* reaction RuO(dmbd)* → Ru(dmbd)* + O* on Ru(10-15), dmbd: 2,3-dimethylbutadiene: r2SCAN+rVV10//rev-vdW-DF2 (remark: this method puts whole depositions too far uphill) ΔE_rxn (species adsorbed separately) -0.49 eV
* ligand-elimination step MoH* + H* → Mo* + H2* on Mo(111): optB88-vdW//rev-vdW-DF2 (remark: this method puts whole depositions too far uphill) ΔE_rxn (species adsorbed separately) 0.96 eV